Formula; Case; Method; Remark; Result
aqueous conversion of [VO(H3SiO4)(OH)2] (tetrahedral, singlet, ligand bound by 1 O, protonated at O ×3) to [VO2(H3SiO4)(H2O)3] (octahedral, singlet, ligand bound by 1 O, protonated at O ×3); "balanced by liquid water; ligand, in any protonation state: silicate"; ωB97M-V/SMD//B3LYP-D4 with no outer waters; not checked against measurements; standard Gibbs energy change at 25 °C 36.4 kJ/mol
β-Si3N4(0001) with 6.0 NH2 and 6.0 NH per nm²; reaction N-H* + SiH3(NMe2) → N-SiH3* + HNMe2 (first ligand exchange), 1.50 nm² cell; HSE06-D3(BJ)//r2SCAN+rVV10 with a CCSD(T) cluster correction; r2SCAN+rVV10 missed its lab check on barriers; "activation barrier (from the adsorbed state) 1.25 eV; transition-state energy (relative to the separated reactants) 0.83 eV; reverse barrier (from the adsorbed products) 1.50 eV; overall barrier (largest rise from any state to a later one, desorption included) 1.25 eV"
dissociation of gaseous Rh(CO) into Rh and CO; -; CCSD(T)//ωB97X-D3(BJ); "not checked against measurements; a ground state's spin is unsure; an atom's spin-orbit lowering may be too small"; bond dissociation energy at 0 K 2.14 eV
a-In–Ga–Zn–O with cation ratio In:Ga:Zn = 5:1:6; "Ga atom (bonded to 5 O; to 4 O without the defect; 2.53 Å from the defect) at interstitial H (charge -1; as a hydroxyl; nearest metals Zn at 2.4 Å, Ga at 2.5 Å, Zn at 2.6 Å, In at 2.8 Å and In at 3.0 Å)"; HSE06 on r2SCAN geometries; "such values missed their lab check; a learned potential made the glass; it may ionize in a larger cell; metals trap two of the electrons, and in HSE06 such forms are almost never as stable as charge +1"; quadrupole coupling C_Q of ⁷¹Ga 18.9 MHz
interstitial Ga atom in hydrogenated amorphous silicon containing 10 at.% hydrogen; charge +1, mean over cells; r²SCAN; "a learned potential made the glass; a saddle is unconfirmed"; "net spin moment (at the transition state of migration) 0 μB; distance from Ga to its nearest atom (at the transition state of migration) 2.25 Å; strain energy of the glass (at the transition state of migration) 0.77 eV"
vitreous Al2SiO5; one Ar atom, at one cell's bottleneck, in a ring of 5 Al, 2 Si and 7 O atoms, centred 1.48 Å from the nearest atom of the undisturbed glass, closest contact Ar to O 2.46 Å; transition-state theory on r2SCAN+rVV10; "not checked against measurements; a learned potential made the glass; bonds of the glass change; uncertain by an order of magnitude or more; a real film may be far more permeable"; "log10 of the permeability in mol/(m s Pa) (that cell's, dilute gas, 25 °C) -57.5; log10 of the permeability in mol/(m s Pa) (that cell's, dilute gas, 200 °C) -41.5; log10 of the permeability in mol/(m s Pa) (that cell's, dilute gas, 400 °C) -33.4; log10 of the permeability in mol/(m s Pa) (that cell's, dilute gas, 900 °C) -25.2"
gaseous Zn(C7H10N2)(acac)2 (C7H10N2 has SMILES CN(C)c1ccncc1); from the crystal with space group Fdd2, 2 formula units per primitive cell; rev-vdW-DF2; -; "dipole moment 7.63 D; mean Zn-O bond length 2.046 Å; mean Zn-N bond length 2.060 Å"
the gas-phase dissociative electron attachment e⁻ + InCl3(thf) → InCl2(thf)⁻ + Cl; thf: tetrahydrofuran; ωB97M-V//ωB97X-D3(BJ); not checked against measurements; thermochemical threshold energy at 0 K 1.19 eV
an adlayer of CH3CH(CH2)CH3 on Al-terminated γ-TiAl(110); 1.37 nm² cell; rev-vdW-DF2; "not checked against measurements; the surface itself rearranges"; "mean formation energy per adsorbate (1.5 per nm², against CH4(g) and H2(g)) 2.28 eV; mean formation energy per adsorbate (2.2 per nm², against CH4(g) and H2(g)) 2.27 eV; mean formation energy per adsorbate (2.9 per nm², against CH4(g) and H2(g)) 2.26 eV; mean formation energy per adsorbate (3.7 per nm², against CH4(g) and H2(g)) 2.25 eV; mean formation energy per adsorbate (4.4 per nm², against CH4(g) and H2(g)) 2.30 eV; mean formation energy per adsorbate (5.1 per nm², against CH4(g) and H2(g)) 2.47 eV"
the reaction CH3CHCH2* → CH2CHCH2* + H* on Co/Si-terminated CoSi2(110); -; optB88-vdW//rev-vdW-DF2; the same calculation in rev-vdW-DF2 missed its lab check; "activation barrier from the adsorbed reactant 1.03 eV; energy of the transition state relative to the gas-phase reactant -0.42 eV"
layered hexagonal ZnO doped with 16.7 cat% Mg, held flat; clamped to the wurtzite phase's (0001) plane at -3% biaxial strain, one quasi-random Zn40Mg8O48 cell; HSE06 on r2SCAN+rVV10 geometries; not checked against measurements; "highest filled level relative to the wurtzite film's (aligned at the anions) 0.04 eV; lowest empty level relative to the wurtzite film's (aligned at the anions) -0.14 eV"
(010) YF3; ligand transfer F* + AlCl(CH3)2 → CH3* + AlFCl(CH3), which hands CH3 to a top Y atom (originally bonded to 8 F), 1.66 nm² cell; ωB97M-V//r2SCAN+rVV10; not checked against measurements; "adsorption energy before reaction (negative if bound) -1.56 eV; reaction energy (from the separated reactants to the separated products) 0.96 eV; reaction energy (from the separated reactants to the adsorbed products, before desorption) -1.18 eV; desorption energy of the gaseous product 2.14 eV"
polar Pca2₁ ZrO2 containing Zn on 6.25% of cation sites together with compensating O-site vacancies on 3.12% of O sites; stress-free, one quasi-random Zr30Zn2O62 cell, lowest unconstrained path found for polarization reversal in 32 formula units; HSE06 on r2SCAN+rVV10 geometries; not checked against measurements; switching barrier 8.9 meV per formula unit
Al2O3(0001) (α phase, clean surface); intact adsorbed HNMe2, coverage 0.73 per nm²; r2SCAN on r2SCAN+rVV10 geometries; -; shift of the vacuum level by the adsorbate (relative to the adsorbate-free surface) -0.73 eV
the gas-phase addition Ta((CH3)3CN)(N(CH3)2)3 + CH3OH → Ta((CH3)3CNH)(N(CH3)2)3(CH3O); -; r2SCAN-D4//ωB97X-D3(BJ); not checked against measurements; reaction enthalpy at 298 K -113.6 kJ/mol
a-In–Ga–Zn–O with cation ratio In:Ga:Zn = 2:2:1; O atom (neighbours Ga at 1.84 Å (which has 4 O), In at 2.11 Å (5 O), In at 2.16 Å (5 O)), defect-free, quenched sample 4; r²SCAN; "not checked against measurements; a learned potential made the glass"; initial-state O 1s binding-energy shift (relative to its element's mean in the defect-free film) -0.11 eV